Computed values

Ba2ZrTiO6 (P4/mmm) (-1.5% uniaxial strain along [110]) was studied in r²SCAN (remark: doubtful), where its hole mass (harmonic mean over directions) equals 1.259 m_e. Within LAK, InGaPAs (P-4m2) (-0.75% biaxial strain in the (001) plane) is found to have a hole mass (harmonic mean over directions) of 0.162 m_e, an energy relative to the unstrained cell of 1.036 meV/atom and a mean in-plane stress, positive in tension of -0.656 GPa. Within GGA-PBEsol, cubic perovskite BaTiO3 (+2% uniaxial strain along [111]) (remark: doubtful) is found to have a hole mass (harmonic mean over directions) of 1.143 m_e. ScAlO3 (R3c) was studied in GGA-PBE, where its hole mass (harmonic mean over directions) equals 1.095 m_e. Within GLLB-SC, WMoTe4 (P-6m2) (+3% biaxial strain in the (0001) plane) is found to have a hole mass (harmonic mean over directions) of 1.191 m_e. Within LDA, LiLaI4 (Pmc21) (remark: doubtful) is found to have a hole mass (harmonic mean over directions) of 1.308 m_e. LaSO (Cmce) (+0.75% uniaxial strain along [100]) was studied in r²SCAN (remark: doubtful), where its hole mass (harmonic mean over directions) equals 0.889 m_e. defect chalcopyrite CdGa2Se4 (-1% biaxial strain in the (001) plane) was studied in GGA-PBE, where its hole mass (harmonic mean over directions) equals 0.303 m_e, its energy relative to the unstrained cell equals 0.812 meV/atom and its mean in-plane stress, positive in tension equals -0.412 GPa. Within GGA-PBEsol, KBiSn2O6 (P4/mmm) (remark: doubtful) is found to have a hole mass (harmonic mean over directions) of 1.573 m_e. Within GGA-PBE, CsLuS2O8 (C2/m) (remark: doubtful) is found to have a hole mass (harmonic mean over directions) of 3.572 m_e. Within PBE+D3(BJ), WMoS2Se2 (P-6m2) (+1% uniaxial strain along [1-100], other dimensions held) is found to have a hole mass (harmonic mean over directions) of 0.736 m_e, an energy relative to the unstrained cell of 1.097 meV/atom and a uniaxial stress, positive in tension of 2.114 GPa. Mg3Zn5Te8 (Pm) was studied in LAK, where its hole mass (harmonic mean over directions) equals 0.382 m_e. ScInO3 (R32) (-1% biaxial strain in the (0001) plane) was studied in GGA-PBE (remark: doubtful), where its hole mass (harmonic mean over directions) equals 1.415 m_e. Within rev-vdW-DF2, WMoO4 (P-6m2) is found to have a hole mass (harmonic mean over directions) of 0.495 m_e. Ba2SnTiO6 (P4/mmm) (+1% biaxial strain in the (110) plane) was studied in GGA-PBE (remark: doubtful), where its hole mass (harmonic mean over directions) equals 1.317 m_e. Ge3Si3N8 (Pm) (+2.25% biaxial strain in the (001) plane, other dimensions held) was studied in GGA-PBEsol, where its hole mass (harmonic mean over directions) equals 1.188 m_e and its mean in-plane stress, positive in tension equals 10.55 GPa. Within LAK, Sn3S4Se2 (P3m1) is found to have a hole mass (harmonic mean over directions) of 0.758 m_e. cubic perovskite KMgF3 (Pm-3m) was studied in LDA (remark: doubtful), where its hole mass (harmonic mean over directions) equals 2.670 m_e. Within rSCAN, a two-dimensional structure of SnCdSe2 is found to have a hole mass (harmonic mean over directions) of 0.652 m_e. Within WC, Sn2ZrTiO6 (Fm-3m) is found to have a hole mass (harmonic mean over directions) of 0.365 m_e. Sr2SeSO2 (Cc) (+1% biaxial strain in the (001) plane) was studied in GGA-PBEsol (remark: doubtful), where its hole mass (harmonic mean over directions) equals 1.475 m_e. zinc blende InP was studied in PW91, where its hole mass (harmonic mean over directions) equals 0.096 m_e. Experimentally, it has a hole mass of 0.64 m_e (density-of-states). Within r2SCAN+rVV10, Ca3ZnO4 (P4/mmm) (remark: doubtful) is found to have a hole mass (harmonic mean over directions) of 1.443 m_e. Within GGA-PBEsol, BeZnSeTe (P3m1) (-1.5% biaxial strain in the (0001) plane) is found to have a hole mass (harmonic mean over directions) of 0.287 m_e, an energy relative to the unstrained cell of 4.393 meV/atom and a mean in-plane stress, positive in tension of -1.957 GPa.